According to HSE06 + spin-orbit coupling, chalcopyrite MgGeSb<sub>2</sub> has an intrinsic conductivity normalised by the relaxation time τ at 600 K of 0.00077 ×10¹⁸ per Ω m s and an intrinsic conductivity normalised by the relaxation time τ at 900 K of 0.030 ×10¹⁸ per Ω m s.
According to r2SCAN + spin-orbit coupling, mobile holes (h⁺) in full-Heusler Fe<sub>2</sub>NbAl (remark: The undoped crystal's own electrons and holes change the coefficient by 10 μV/K or more up to 10¹⁸ per cm³ at 600 K and up to 10²⁰ at 900 K, and the second set's often at heavier doping and lower temperature too. Those values hang on the gap, and on giving electrons and holes the same relaxation time) has a max. power factor/τ (T = 300 K) of 19 ×10¹⁰ W/(m K² s), a max. power factor/τ (T = 600 K) of 63 ×10¹⁰ W/(m K² s) and a max. power factor/τ (T = 900 K) of 110 ×10¹⁰ W/(m K² s).